First-principles data

gaseous Rh(EtCp)2, name: bis(ethylcyclopentadienyl)rhodium by binary-encounter-Bethe (BEB) theory on G0W0 levels//ωB97X-D3(BJ) (remark: not checked against measurements) → total electron impact ionisation cross-section at 8 eV 0.737 Å², total electron impact ionisation cross-section at 10 eV 2.63 Å², total electron impact ionisation cross-section at 12 eV 4.87 Å², total electron impact ionisation cross-section at 15 eV 10.0 Å², total electron impact ionisation cross-section at 20 eV 19.5 Å², total electron impact ionisation cross-section at 30 eV 32.8 Å²
gaseous IrCp(OH2), name: aqua(cyclopentadienyl)iridium by binary-encounter-Bethe (BEB) theory on G0W0 levels//ωB97X-D3(BJ) (remark: not checked against measurements; a ground state's spin is unsure) → total electron impact ionisation cross-section at 8 eV 1.23 Å², total electron impact ionisation cross-section at 10 eV 3.23 Å², total electron impact ionisation cross-section at 12 eV 5.35 Å², total electron impact ionisation cross-section at 15 eV 8.55 Å², total electron impact ionisation cross-section at 20 eV 13.5 Å², total electron impact ionisation cross-section at 30 eV 20.2 Å²
gaseous Zr(NEtMe), name: (ethylmethylamido)zirconium by binary-encounter-Bethe (BEB) theory on G0W0 levels//ωB97X-D3(BJ) (remark: not checked against measurements; a ground state's spin is unsure) → total electron impact ionisation cross-section at 8 eV 1.99 Å², total electron impact ionisation cross-section at 10 eV 3.76 Å², total electron impact ionisation cross-section at 12 eV 5.31 Å², total electron impact ionisation cross-section at 15 eV 7.52 Å², total electron impact ionisation cross-section at 20 eV 11.2 Å², total electron impact ionisation cross-section at 30 eV 15.7 Å²
gaseous MgCp2(OH2), name: aquabis(cyclopentadienyl)magnesium by binary-encounter-Bethe (BEB) theory on Hartree-Fock orbitals with an ωB97M-V threshold (remark: not checked against measurements) → total electron impact ionisation cross-section at 8 eV 0.125 Å², total electron impact ionisation cross-section at 10 eV 1.76 Å², total electron impact ionisation cross-section at 12 eV 3.53 Å², total electron impact ionisation cross-section at 15 eV 6.15 Å², total electron impact ionisation cross-section at 20 eV 11.5 Å², total electron impact ionisation cross-section at 30 eV 19.6 Å²
gaseous NiMe2(tmeda), name: dimethyl(tetramethylethylenediamine)nickel by binary-encounter-Bethe (BEB) theory on Hartree-Fock orbitals with an ωB97M-V threshold (remark: not checked against measurements) → total electron impact ionisation cross-section at 8 eV 0.320 Å², total electron impact ionisation cross-section at 10 eV 1.07 Å², total electron impact ionisation cross-section at 12 eV 1.99 Å², total electron impact ionisation cross-section at 15 eV 4.22 Å², total electron impact ionisation cross-section at 20 eV 9.57 Å², total electron impact ionisation cross-section at 30 eV 18.5 Å²
gaseous Ru(CO), name: carbonylruthenium by binary-encounter-Bethe (BEB) theory on Hartree-Fock orbitals with an ωB97M-V threshold (remark: not checked against measurements) → total electron impact ionisation cross-section at 8 eV 0.0229 Å²
gaseous Al(SiH3), name: (silyl)aluminium by binary-encounter-Bethe (BEB) theory on G0W0 levels//ωB97X-D3(BJ) (remark: not checked against measurements) → total electron impact ionisation cross-section at 8 eV 0.109 Å², total electron impact ionisation cross-section at 10 eV 1.00 Å², total electron impact ionisation cross-section at 12 eV 1.76 Å², total electron impact ionisation cross-section at 15 eV 3.71 Å², total electron impact ionisation cross-section at 20 eV 6.20 Å², total electron impact ionisation cross-section at 30 eV 8.73 Å²
gaseous Pb(OH), name: hydroxolead by binary-encounter-Bethe (BEB) theory on G0W0 levels//ωB97X-D3(BJ) (remark: not checked against measurements; too low, as an outer core shell is left out) → total electron impact ionisation cross-section at 8 eV 0.411 Å², total electron impact ionisation cross-section at 10 eV 0.991 Å², total electron impact ionisation cross-section at 12 eV 1.66 Å², total electron impact ionisation cross-section at 15 eV 2.68 Å², total electron impact ionisation cross-section at 20 eV 4.15 Å², total electron impact ionisation cross-section at 30 eV 5.83 Å²
gaseous W(vtms)(CO)4, name: tetracarbonyl(vinyltrimethylsilane)tungsten by binary-encounter-Bethe (BEB) theory on G0W0 levels//ωB97X-D3(BJ) (remark: not checked against measurements) → total electron impact ionisation cross-section at 8 eV 0.220 Å², total electron impact ionisation cross-section at 10 eV 1.48 Å², total electron impact ionisation cross-section at 12 eV 2.93 Å², total electron impact ionisation cross-section at 15 eV 5.96 Å², total electron impact ionisation cross-section at 20 eV 13.8 Å², total electron impact ionisation cross-section at 30 eV 25.3 Å²
gaseous V(NMe2)4, name: tetrakis(dimethylamido)vanadium by binary-encounter-Bethe (BEB) theory on Hartree-Fock orbitals with an ωB97M-V threshold (remark: not checked against measurements) → total electron impact ionisation cross-section at 8 eV 0.0881 Å², total electron impact ionisation cross-section at 10 eV 0.681 Å², total electron impact ionisation cross-section at 12 eV 1.87 Å²
gaseous WMe, name: methyltungsten by binary-encounter-Bethe (BEB) theory on G0W0 levels//ωB97X-D3(BJ) (remark: not checked against measurements) → total electron impact ionisation cross-section at 8 eV 0.151 Å², total electron impact ionisation cross-section at 10 eV 1.27 Å², total electron impact ionisation cross-section at 12 eV 2.55 Å², total electron impact ionisation cross-section at 15 eV 4.38 Å², total electron impact ionisation cross-section at 20 eV 6.88 Å², total electron impact ionisation cross-section at 30 eV 9.66 Å²